Calculations on Al3NiPt4 in I4/mmm, no. 139 with r2SCAN yield a density of 13.74 g/cm³, a mean distance to the nearest neighbour of 2.655 Å, a lattice constant a of 5.613 Å, a lattice constant c of 7.056 Å, a mean distance from Ni to its 12 nearest neighbours of 2.706 Å and a mean distance from Al to its 12 nearest neighbours of 2.706 Å.
Calculations on RbHS in P21/m with HSE06 yield a density of 2.412 g/cm³, a mean distance to the nearest neighbour of 1.925 Å, a lattice constant a of 4.637 Å, a lattice constant b of 5.157 Å, a lattice constant c of 6.952 Å and a β of the conventional cell of 100.9 °.
With r2SCAN, we obtain for Sc3Co6CdIn2 in C2/m, no. 12 a density of 7.899 g/cm³, a mean distance to the nearest neighbour of 2.657 Å, a lattice constant a of 8.813 Å, a lattice constant b of 6.013 Å, a lattice constant c of 6.818 Å and a β of the conventional cell of 104.9 °.
With r2SCAN, we obtain for CdScSbTe in R3m, no. 160 a density of 4.750 g/cm³, a mean distance to the nearest neighbour of 2.811 Å, a lattice constant a of 4.652 Å, a lattice constant c of 22.76 Å and a mean distance from the Sc site to its 4 nearest neighbours of 2.831 Å.
With r2SCAN, we obtain for Hf2MoN3 in Immm, no. 71 a density of 12.28 g/cm³, a mean distance to the nearest neighbour of 2.208 Å, a lattice constant a of 3.137 Å, a lattice constant b of 4.465 Å, a lattice constant c of 9.556 Å and a mean distance from the Mo site to its 6 nearest neighbours of 2.272 Å.
With r2SCAN, we obtain for Pt5Pd in Cmmm, no. 65 a density of 19.70 g/cm³, a mean distance to the nearest neighbour of 2.768 Å, a lattice constant a of 3.934 Å, a lattice constant b of 11.80 Å, a lattice constant c of 3.930 Å and a mean distance from the Pd site to its 12 nearest neighbours of 2.777 Å.
Calculations on Hf3SnO8 in P2, no. 3 with r2SCAN yield a density of 8.902 g/cm³, a mean distance to the nearest neighbour of 2.035 Å, a lattice constant a of 4.883 Å, a lattice constant b of 5.728 Å, a lattice constant c of 5.217 Å and a β of the conventional cell of 90.51 °.
Calculations on Cd3InGa2Sb3S3 in Cm, no. 8 with r2SCAN yield a density of 5.168 g/cm³, a mean distance to the nearest neighbour of 2.510 Å, a lattice constant a of 7.484 Å, a lattice constant b of 12.97 Å, a lattice constant c of 7.402 Å and a β of the conventional cell of 109.6 °.
With r2SCAN, we obtain for Rb2SnMg2Te4 in C2/m a density of 4.275 g/cm³, a mean distance to the nearest neighbour of 3.028 Å, a lattice constant a of 17.21 Å, a lattice constant b of 4.633 Å, a lattice constant c of 8.751 Å and a β of the conventional cell of 109.1 °.
With r2SCAN, we obtain for LaRuCoAs2 in I-4m2, no. 119 a density of 8.085 g/cm³, a mean distance to the nearest neighbour of 2.545 Å, a lattice constant a of 3.967 Å, a lattice constant c of 11.71 Å and a mean distance from the La site to its 16 nearest neighbours of 3.391 Å.
Calculations on Sr2CaAg3 in P4/mmm, no. 123 with r2SCAN yield a density of 5.308 g/cm³, a mean distance to the nearest neighbour of 3.261 Å, a lattice constant a of 3.849 Å, a lattice constant c of 11.38 Å and a mean distance from the Ag site to its first shell of neighbours of 3.476 Å.
Calculations on Ti2NiPd5 in I4/mmm with r2SCAN yield a density of 10.00 g/cm³, a mean distance to the nearest neighbour of 2.717 Å, a lattice constant a of 5.458 Å, a lattice constant c of 7.652 Å, a mean distance from Ni to its 12 nearest neighbours of 2.721 Å and a mean distance from Pd to its 12 nearest neighbours of 2.721 Å.
Calculations on Pt8AgAu in P2/m with PBEsol yield a density of 20.21 g/cm³, a mean distance to the nearest neighbour of 2.765 Å, a lattice constant a of 4.789 Å, a lattice constant b of 2.770 Å, a lattice constant c of 11.66 Å and a β of the conventional cell of 97.87 °.
With r2SCAN, we obtain for LaCuTe in P4/nmm, no. 129 a density of 6.538 g/cm³, a mean distance to the nearest neighbour of 3.143 Å, a lattice constant a of 4.446 Å, a lattice constant c of 8.483 Å and a mean distance from the Cu site to its 8 nearest neighbours of 3.118 Å.
With r²SCAN+D3(BJ), we obtain for Au2P2Se3S in P1 a density of 6.506 g/cm³, a mean distance to the nearest neighbour of 2.195 Å, a lattice constant a of 5.673 Å, a lattice constant b of 5.674 Å, a lattice constant c of 6.265 Å and a mean distance from S to its nearest neighbour of 2.117 Å.
Calculations on K6H4IBr in C2/m, no. 12 with r2SCAN yield a density of 2.143 g/cm³, a mean distance to the nearest neighbour of 2.971 Å, a lattice constant a of 22.54 Å, a lattice constant b of 4.329 Å, a lattice constant c of 7.495 Å and a β of the conventional cell of 109.3 °.
With r²SCAN+D3(BJ), we obtain for ordered MoTe0.5Se1.5 in C2/m, no. 12 a density of 7.058 g/cm³, a mean distance to the nearest neighbour of 2.557 Å, a lattice constant a of 27.38 Å, a lattice constant b of 3.359 Å, a lattice constant c of 5.808 Å and a β of the conventional cell of 101.4 °.
Calculations on CaSc2Ir3 in P4/mmm, no. 123 with r2SCAN yield a density of 11.17 g/cm³, a mean distance to the nearest neighbour of 2.779 Å, a lattice constant a of 3.237 Å, a lattice constant c of 10.02 Å and a mean distance from the Ir site to its first shell of neighbours of 2.983 Å.
Calculations on WNiPt3 in Cm, no. 8 with r2SCAN yield a density of 19.14 g/cm³, a mean distance to the nearest neighbour of 2.660 Å, a lattice constant a of 8.644 Å, a lattice constant b of 3.815 Å, a lattice constant c of 6.084 Å and a β of the conventional cell of 134.3 °.
Calculations on Ba2Sr2AsSbCl2 in P2/m, no. 10 with HSE06 yield a density of 4.067 g/cm³, a mean distance to the nearest neighbour of 3.224 Å, a lattice constant a of 7.926 Å, a lattice constant b of 4.761 Å, a lattice constant c of 8.213 Å and a β of the conventional cell of 109.1 °.
With r2SCAN, we obtain for Pb2Si3C4Ge in I-4m2, no. 119 a density of 6.781 g/cm³, a mean distance to the nearest neighbour of 2.063 Å, a lattice constant a of 3.465 Å, a lattice constant c of 25.26 Å and a mean distance from the Pb site to its 4 nearest neighbours of 2.270 Å.
Calculations on ZrPtSe3Te in P3m1, no. 156 with r²SCAN+D3(BJ) yield a density of 7.269 g/cm³, a mean distance to the nearest neighbour of 2.640 Å, a lattice constant a of 3.818 Å, a lattice constant c of 11.78 Å and a mean distance from the Zr site to its 6 nearest neighbours of 2.699 Å.
Calculations on Al6TeSe5 in C2/m, no. 12 with r2SCAN yield a density of 4.502 g/cm³, a mean distance to the nearest neighbour of 2.672 Å, a lattice constant a of 6.777 Å, a lattice constant b of 11.74 Å, a lattice constant c of 6.744 Å and a β of the conventional cell of 109.9 °.
Calculations on Ti3VW2Rh3Ga3 in Imm2, no. 44 with r2SCAN (remark: not the ground state) yield a density of 10.13 g/cm³, a mean distance to the nearest neighbour of 2.664 Å, a lattice constant a of 4.387 Å, a lattice constant b of 13.17 Å, a lattice constant c of 6.128 Å and a mean distance from V to its 8 nearest neighbours of 2.684 Å.